Simulation summary

## amorphous In-Ga-O with In:Ga = 1:1, O atom (neighbours Ga at 1.85 Å (which has 4 O), Ga at 1.86 Å (3 O), In at 2.19 Å (5 O); 2.88 Å from the defect) at an O vacancy (charge +1; the missing O was bonded to 3 Ga; nearest metals Ga at 1.8 Å, Ga at 2.0 Å, Ga at 2.5 Å, In at 3.4 Å and Ga at 3.9 Å)
HSE06 on r2SCAN geometries results
remark: a learned potential made the glass; it may ionize in a larger cell; this form is never the stable one in HSE06
l = 0 component of the spin population in the atom's PAW augmentation sphere: 0.011 electrons
p-projected spin density integrated over the atomic PAW sphere: 0.037 electrons

## a-C:H network whose H atomic fraction is 36% (represented by C₉₆H₅₄), one CO molecule, at one cell's bottleneck, centred 1.75 Å from the nearest atom of the undisturbed glass, closest contact O to H 1.78 Å
transition-state theory on r2SCAN+rVV10 results
remark: not checked against measurements; the glass is a bond-switching model; for the intact gas, which may also react with the glass; uncertain by an order of magnitude or more; a real film may be far more permeable
common logarithm of that cell's permeation coefficient in mol/(m s Pa) for a dilute gas at 25 °C: -49.2
common logarithm of that cell's permeation coefficient in mol/(m s Pa) for a dilute gas at 200 °C: -37.0
common logarithm of that cell's permeation coefficient in mol/(m s Pa) for a dilute gas at 400 °C: -30.7

## fluorine-passivated α-Al₂O₃(0001) with 15.3 fluorine atoms per nm², reaction Al(CH3)2* + F* + CH4(g) → Al(CH3)3* + HF(g) at a top Al atom (originally bonded to 3 O and 3 F), 1.37 nm² cell
RPBE//r2SCAN+rVV10 results
remark: not checked against measurements
reaction energy of the ligand uptake step: 2.21 eV

## α-cristobalite SiO2(101) with 4.9 single silanols per nm², C atom (in C2H5F4W; bonded to 2 H, C and W) of the adsorbed product of the step O-WF5* + BEt3 → O-WEtF4* + BEt2F (earlier: WF6 binds at O-H and loses F as HF), coverage 0.61 per nm²
r2SCAN+rVV10 results
remark: the product may have lower forms
minimum C–H bond length: 1.09 Å
largest bonded C–H distance: 1.10 Å
carbon–carbon bond length: 1.51 Å
interatomic distance between bonded C and W atoms: 2.12 Å
height h above the top non-H atom of the adsorbate-free slab: 2.0 Å

## pseudomorphic Ni overlayer on Al(100)
rev-vdW-DF2 results
remark: the same calculation in r2SCAN+rVV10 missed its lab check on wetting; the program warned about an electronic state
E_b(1 ML) = (E_slab + N E_atom − E_ML/slab)/N: 5.03 eV

## formation of C* and H* from surface-bound CH on the (110) facet of Mo with preadsorbed O at an areal density of 10.7 nm⁻², 1.12 nm² cell
harmonic transition-state theory on rev-vdW-DF2 results
remark: this method missed its lab check on clean surfaces' barriers; the layer rearranges into a lower form than its reference; the layer has a lower arrangement that the search missed; the layer rearranges into a higher form than its reference, and a lower one may exist
log10 of the reverse rate constant in s⁻¹ at 300 °C, per site at unit coverages: 3.9

## TaHI4 adsorbed on Al-terminated Al3Ta(110)
optB88-vdW//rev-vdW-DF2 results
remark: the same calculation in rev-vdW-DF2 missed its lab check
E_form (ref. Ta(s), HI(g), H₂(g)): -5.98 eV

## gaseous InMe2(GeH3), name: (germyl)dimethylindium
binary-encounter-Bethe (BEB) theory on Hartree-Fock orbitals with an ωB97M-V threshold results
remark: not checked against measurements
total EI cross section (10 eV): 0.286 Å²
total EI cross section (12 eV): 1.02 Å²
total EI cross section (15 eV): 2.79 Å²
total EI cross section (20 eV): 6.38 Å²
total EI cross section (30 eV): 11.0 Å²
total EI cross section (50 eV): 14.4 Å²

## amorphous In-Ga-Zn oxide (In:Ga:Zn = 2:1:3), In atom (bonded to 6 O; 3.07 Å from the defect) at interstitial H (charge -1; as H on metal; nearest metals Zn at 1.6 Å, Zn at 1.7 Å, In at 2.9 Å, In at 3.1 Å and Zn at 3.3 Å)
LAK on r2SCAN geometries results
remark: such values missed their lab check, which had only other elements; a learned potential made the glass; usually not the lowest form at this charge
¹¹⁵In NQCC (C_Q): -83 MHz

## MoCl₂⁻ + NH₂ channel of dissociative attachment to MoCl₂(NH₂) in the gas phase
B2GP-PLYP-D3(BJ)//ωB97X-D3(BJ) results
remark: not checked against measurements
thermodynamic energy threshold E_thr at 0 K: 1.34 eV

## GaAs, substitutional rhenium impurity at the gallium site
r²SCAN results
net atomic charge of Re from Bader analysis, defect charge state +1: 0.49 e
net atomic charge of Re from Bader analysis, defect charge state 0: 0.41 e

## Ga dangling bond (backed by three N) with added Cl near the interface of Al2O3 on Al0.25Ga0.75N(0001), 0.8 Å into the Al0.25Ga0.75N from interface 1, the Ga face, (0001), of Al0.25Ga0.75N against Al2O3
HISS results
remark: one site in one model; a lower structure may be missing; the passivant also bonds to other atoms; the same calculation in HSE06 missed its lab check
defect transition level (+2/0) above E_V of Al₀.₂₅Ga₀.₇₅N: 0.47 eV